DFT results

r²SCAN+D3(BJ) predicts that neutral antisite selenium on the bismuth sublattice in Po₂Bi₂Se in R-3m (35-atom supercell, elemental reference states) has a defect formation enthalpy ΔHf of 1.51 eV.